| Crystal | System | Theory | Remark | Result |
|---|---|---|---|---|
| OH-terminated amorphous SiO2 (4.1 OH nm⁻²) | reaction [C2H3O2]* + Ru(EtCp)(dmpd) → dmpd* + [C2H3O2]Ru(EtCp)* (Ru(EtCp)(dmpd) = (2,4-dimethylpentadienyl)(ethylcyclopentadienyl)ruthenium) at a full inhibitor layer of acetic acid (bound by AcOH + OH* → C2H3O2* + H2O; 3.4 per nm²), 1.45 nm² cell | HSE06-D3(BJ)//r2SCAN+rVV10 | not checked against measurements; a higher saddle may lie on the way; from a constrained structure, not a true saddle; one patch of a glass that a learned potential made; the slab has a lower form | apparent activation energy relative to the separated reactants 2.36 eV |
| amorphous SiCN:H dielectric whose H atomic fraction is 39% (represented by Si36N22C28H54) | reaction Si-H + HF → Si-F + H2 of one molecule with one Si-H bond, at one 1.5 Å bond picked for a low transition state, with the attacked Si bonded to 1 H, 2 N and 1 C, and the leaving H to 1 Si | r2SCAN+rVV10 | barely checked against measurements; the glass is a bond-switching model; probably about 0.2 eV too low, to judge by coupled cluster on molecules; the highest of 2 saddles | transition state energy ETS (referenced to the free gas and pristine glass) 0.61 eV; activation energy Ea from the lowest-energy pre-reaction state at the bond 1.03 eV |
| a-Si3N4 with 4.3 NH2/nm² and 4.3 NH/nm² | reaction [C5H7O2]* + HfCp(OMe)3 → OMe* + [C5H7O2]Hf(C5H5)(OMe)2 (HfCp(OMe)3 = (cyclopentadienyl)trimethoxohafnium) at a full inhibitor layer of acetylacetone (enol) (bound by Hacac + NH2* → C5H7O2* + NH3; 3.4 per nm²), less one molecule per cell,, 1.16 nm² cell | r2SCAN+rVV10 | not checked against measurements; an unconfirmed saddle; its edge-sharing tetrahedra may be unusually reactive; one patch of a glass that a learned potential made; the slab has a lower form | apparent activation energy relative to the separated reactants 1.84 eV; activation barrier from the adsorbed state 2.70 eV |
| Cu(111) (clean surface) | reaction Ru(EtCp)2 → C14H17Ru* + H* (by C-H scission; Ru(EtCp)2 = bis(ethylcyclopentadienyl)ruthenium) at a full inhibitor layer of CF3COOH (bound by CF3COOH → C2O2F3* + ½ H2; 6.1 per nm²), less one molecule per cell,, 1.48 nm² cell | optB88-vdW//r2SCAN+rVV10 | not checked against measurements | apparent activation energy relative to the separated reactants 0.32 eV; transition-state destabilization by the inhibitor (positive if raised), inhibited minus uninhibited surface at their respective best sites 0.15 eV; adsorbed-product state energy with respect to the isolated reactants 0.15 eV |
| OH-terminated amorphous Al2O3 (7.2 OH nm⁻²) | reaction O-H* + MoF6 → O-MoF5* + HF at a full inhibitor layer of acetic acid (bound by AcOH + OH* → C2H3O2* + H2O; 5.4 per nm²), 1.11 nm² cell | HSE06-D3(BJ)//r2SCAN+rVV10 | not checked against measurements; from a constrained structure, not a true saddle; one patch of a glass that a learned potential made; the constraint may raise the top; the reference layer relaxed to a lower form; the slab has a lower form; the true top may be higher | apparent activation energy relative to the separated reactants 2.76 eV; activation barrier from the adsorbed state 3.14 eV; transition-state destabilization by the inhibitor (positive if raised), inhibited minus uninhibited surface at their respective best sites 4.02 eV |
| W(110) (clean surface) | reaction Mo(NMe2)4 → C8H23MoN4* + H* (by C-H scission; Mo(NMe2)4 = tetrakis(dimethylamido)molybdenum) at a full inhibitor layer of acetylacetone (enol) (bound by Hacac → C5H7O2* + ½ H2; 2.7 per nm²), 1.48 nm² cell | rev-vdW-DF2//r2SCAN+rVV10 | not checked against measurements | apparent activation energy relative to the separated reactants 1.17 eV; activation barrier from the adsorbed state 1.82 eV; transition-state destabilization by the inhibitor (positive if raised), inhibited minus uninhibited surface at their respective best sites 4.99 eV |
| OH-terminated amorphous TiO2 (4.1 OH nm⁻²) | reaction Ru(tmm)(CO)3 → Ru(tmm)(CO)2* + CO (Ru(tmm)(CO)3 = tricarbonyl(trimethylenemethane)ruthenium) at a full inhibitor layer of ethanol (bound by EtOH + OH* → C2H5O* + H2O; 4.1 per nm²), less one molecule per cell,, 1.46 nm² cell | ωB97M-V//r2SCAN+rVV10 | not checked against measurements; an unconfirmed saddle; one patch of a glass that a learned potential made | apparent activation energy relative to the separated reactants 0.82 eV; activation barrier from the adsorbed state 1.53 eV |
| clean TiN(100) surface | reaction Mo(NtBu)2(NMe2)2 → Mo(NtBu)2(NMe2)* + NMe2* (Mo(NtBu)2(NMe2)2 = bis(tert-butylimido)bis(dimethylamido)molybdenum) at a full inhibitor layer of butanethiol (bound by BuSH → C4H9S* + ½ H2; 5.6 per nm²), less one molecule per cell,, 1.78 nm² cell | r2SCAN+rVV10 | not checked against measurements; a surface atom is drawn up, over an unknown barrier; from a constrained structure, not a true saddle; its electronic state is in doubt; the reference layer relaxed to a lower form | apparent activation energy relative to the separated reactants 4.70 eV; activation barrier from the adsorbed state 5.42 eV; transition-state destabilization by the inhibitor (positive if raised), inhibited minus uninhibited surface at their respective best sites 7.72 eV |
| bare Ru(0001) | reaction Ru(EtCp)(dmpd) → C14H19Ru* + H* (by C-H scission; Ru(EtCp)(dmpd) = (2,4-dimethylpentadienyl)(ethylcyclopentadienyl)ruthenium) at a full inhibitor layer of pyridine (bound by pyridine → pyridine*; 2.5 per nm²), less one molecule per cell,, 1.57 nm² cell | r2SCAN+rVV10 | not checked against measurements; an unconfirmed saddle | apparent activation energy relative to the separated reactants -1.05 eV; activation barrier from the adsorbed state 0.24 eV; transition-state destabilization by the inhibitor (positive if raised), inhibited minus uninhibited surface at their respective best sites 0.60 eV |
| a-HfO2 with 6.7 F/nm² | reaction BuSH → SBu* + H* (by S-H scission; BuSH = butanethiol), 1.19 nm² cell | ωB97M-V//r2SCAN+rVV10 | r2SCAN+rVV10 missed its lab check on barriers; one patch of a glass that a learned potential made; the slab has a lower form | apparent activation energy relative to the separated reactants -0.43 eV |
| Mo(110) (clean surface) | reaction MoO2(acac)2 → MoO2(acac)2* (between the inhibitors; MoO2(acac)2 = bis(acetylacetonato)dioxomolybdenum) at a full inhibitor layer of bis(dimethylamino)dimethylsilane (bound by SiMe2(NMe2)2 → SiC6H17N2* + ½ H2; 2.0 per nm²), 1.54 nm² cell | optB88-vdW//r2SCAN+rVV10 | not checked against measurements; the inhibitors move aside, over an unknown barrier; the top may be a constrained point on the way into the layer | apparent activation energy relative to the separated reactants -0.01 eV |